compound	case	functional	remark	result
extra H atom at an interstitial site near the amorphous HfO2/amorphous InGa3Zn2O8 interface	0.6 Å into the amorphous InGa3Zn2O8 from interface 2, bonded to 1 O at charge +1, bonded to 1 Ga + 1 Hf at charge -1	HSE06	one site in one model; a metastable level; this method missed its lab check; includes rebonding	vertical level above valence band of amorphous InGa3Zn2O8 (charge 0 to -1) 2.56 eV; relaxation energy after the vertical transition (charge 0 to -1) 1.47 eV; mass-weighted displacement ΔQ between the charge states (0/-1) 7.2 amu^½ Å
near-interfacial V_O in an amorphous Al2O3/InGa3Zn2O8 bilayer, both layers amorphous	3.2 Å into the amorphous Al2O3 from interface 1, at a site bonded to 4 Al	HSE06	one site in one model; one charge is only metastable; this method missed its lab check; includes rebonding	vertical level above valence band of amorphous InGa3Zn2O8 (charge 0 to +1) 2.14 eV; relaxation energy after the vertical transition (charge 0 to +1) 1.76 eV; mass-weighted displacement ΔQ between the charge states (+1/0) 5.3 amu^½ Å